- zinc-blende InAs in F-43m, Y on In's site, neutral: PBEsol (remark: the host's gap nearly or wholly closes in this functional) longitudinal force constant Φ_L(Y–As) for the 4 As atoms nearest to Y 5.8 eV/Å²